Simulation summary

Crystal, Symmetry, Case, Method, Result
VCr2Os2, I4/mmm, -, DFT-PBE, formation energy per atom -0.03 eV/atom
RbBiF6, R-3, -, G0W0 with spin-orbit coupling, computed energy band gap 7.43 eV
α-ZrNI, Pmmn, start: r²SCAN, GW (G0W0 from r²SCAN), computed energy band gap 2.79 eV
orthorhombic LaVO3, -, -, r²SCAN+U, ρ 6.50 g/cm3
MnNiPd, I4mm, -, DFT-r2SCAN, total magnetic moment per atom 0.00 μB per atom
CsKCrI4, P42/mmc, -, DFT-r2SCAN, ρ 3.58 g/cm3; signed distance to the hull of all other phases (positive above) 47 meV/atom; cohesive energy 2.66 eV/atom
AgIn2S3I, Cm, -, DFT-HSE06, computed minimum vertical gap between the valence and conduction bands 1.74 eV
Ti3Fe3CoAl, R3m, -, DFT-r2SCAN, computed energy band gap 0.18 eV
Tl2P2S6, Immm, -, "r²SCAN, on the structure from r²SCANh, of the electrons alone, at long wavelengths", n (r²SCAN) 2.300; Δn (r2SCAN) 0.246
MnBe2B2, Immm, -, DFT-r2SCAN, largest atom-resolved magnetic moment 2.31 μ_B; net magnetization 0.00 T; magnitude of the spin polarization at the Fermi level 0.0 %; energy by which FM order is favored over the best competing order -59 meV per magnetic atom
vacancy-ordered double perovskite Rb2SnCl6, Fm-3m, -, a fit to the RPA's screening (on r²SCAN's bands), reciprocal screening length 1.27 Å⁻¹
KAgTe, P4/nmm, -, HSEsol, computed minimum vertical gap between the valence and conduction bands 1.54 eV; ρ 5.14 g/cm3; signed distance to the hull of all other phases (positive above) 17 meV/atom